First-principles data

Task: estimate the PBEsol result for cubic IrAl3 [Pm-3m].
Answer: density 7.981 g/cm³, mean distance to the nearest neighbour 2.719 Å, lattice constant a 3.845 Å and shortest distance from Ir to another atom 2.719 Å

Task: estimate the r²SCAN+rVV10 result for trigonal In2GaSeS3 [P3m1].
Answer: density of states within about 0.2 eV of the Fermi level 0.418 states/eV per atom